MnGeN2 (manganese germanium nitride) (P63/mmc, no. 194) by PET-OMat-S (machine-learned potential) -> bulk modulus B 149 GPa